Calculated properties

| compound | space group | functional | K_0 [GPa] |
|---|---|---|---|
| HfPtZn | #63 | PET-MAD-S 1.6 (machine-learned potential) | 152 |
| Bi2Te2S | #12 | rev-vdW-DF2 | 32 |
| Au4Li3 | #71 | GGA-PBEsol | 82 |
| Ti2Nb2CN3 | #12 | PET-OMat-S (machine-learned potential) | 262 |
| TaNb5Ga2N2 | Amm2 | r²SCAN | 223 |
| YAuAgGa | #44 | r²SCAN | 96 |
| CoPt2Ni3 | #8 | EAM (force field) | 200 |
| V11Ru | #71 | PET-MAD-S 1.6 (machine-learned potential) | 144 |